At the r2SCAN+rVV10 with HSE06 band edges level, Fm-3m GeTe(100) on Fm-3m LaP(100) shows a ΔE$_v$ (GeTe relative to LaP) of 0.87 eV and a ΔE$_c$ (GeTe relative to LaP) of 1.08 eV.

According to r2SCAN+rVV10 with HSE06 band edges, trigonal Te(10$\bar{1}$0) on a hexagonal LaSeF(0001) substrate has a ΔE$_v$ (Te relative to LaSeF) of -0.15 eV and a ΔE$_c$ (Te relative to LaSeF) of -2.19 eV.

According to r2SCAN+rVV10 with HSE06 band edges, tetragonal CuInSe$_2$(101) on a tetragonal Ba$_2$ZrO$_4$(110) substrate has a ΔE$_v$ (CuInSe$_2$ relative to Ba$_2$ZrO$_4$) of 1.78 eV and a ΔE$_c$ (CuInSe$_2$ relative to Ba$_2$ZrO$_4$) of -2.09 eV.

According to r2SCAN+rVV10 with HSE06 band edges, cubic Y$_2$Ti$_2$O$_7$(100) on an orthorhombic BiVO$_4$(010) substrate has a ΔE$_v$ (Y$_2$Ti$_2$O$_7$ relative to BiVO$_4$) of 0.52 eV and a ΔE$_c$ (Y$_2$Ti$_2$O$_7$ relative to BiVO$_4$) of 1.47 eV.

According to r2SCAN+rVV10 with HSE06 band edges, hexagonal BeO(10$\bar{1}$0) on an orthorhombic AlGaN$_2$(010) [wurtzite (10-10)] substrate has a ΔE$_v$ (BeO relative to AlGaN$_2$) of -1.71 eV and a ΔE$_c$ (BeO relative to AlGaN$_2$) of 3.50 eV.

According to r2SCAN+rVV10 with HSE06 band edges, tetragonal CdZnTe$_2$(100) [zincblende (110)] on a tetragonal Cu$_2$HgGeS$_4$(110) substrate has a ΔE$_v$ (CdZnTe$_2$ relative to Cu$_2$HgGeS$_4$) of 0.24 eV and a ΔE$_c$ (CdZnTe$_2$ relative to Cu$_2$HgGeS$_4$) of 0.69 eV.

According to r2SCAN+rVV10 with HSE06 band edges, Fd-3m Ge(100) on P4/nmm SrTiN2(001) has a ΔE$_v$ (Ge relative to SrTiN$_2$) of 2.04 eV and a ΔE$_c$ (Ge relative to SrTiN$_2$) of 0.80 eV.

According to r2SCAN+rVV10 with HSE06 band edges, Pm-3m CsPbBr3(110) on Pmc21 AlInN2(100) [wurtzite (11-20)] has a ΔE$_v$ (CsPbBr$_3$ relative to AlInN$_2$) of 1.40 eV.

According to r2SCAN+rVV10, chalcopyrite AgInTe$_2$(110) on a chalcopyrite AgGaTe$_2$(110) substrate (remark: not checked against measurements) has a ΔE$_v$ (AgInTe$_2$ relative to AgGaTe$_2$) of -0.01 eV and a ΔE$_c$ (AgInTe$_2$ relative to AgGaTe$_2$) of -0.24 eV.

According to r2SCAN+rVV10 with HSE06 band edges, γ-AgI(110) on a cubic SiGe(110) substrate has a ΔE$_v$ (AgI relative to SiGe) of -0.79 eV and a ΔE$_c$ (AgI relative to SiGe) of 0.48 eV.

According to r2SCAN+rVV10 with HSE06 band edges, rhombohedral Ba$_2$NF(10$\bar{1}$4) on a tetragonal BaCu$_2$O$_2$(001) substrate has a ΔE$_v$ (Ba$_2$NF relative to BaCu$_2$O$_2$) of 0.72 eV and a ΔE$_c$ (Ba$_2$NF relative to BaCu$_2$O$_2$) of -0.03 eV.

At the r2SCAN+rVV10 with HSE06 band edges level, cubic K$_2$SnCl$_6$(110) on a half-Heusler LiZnP(110) substrate shows a ΔE$_v$ (K$_2$SnCl$_6$ relative to LiZnP) of -3.54 eV and a ΔE$_c$ (K$_2$SnCl$_6$ relative to LiZnP) of -1.70 eV.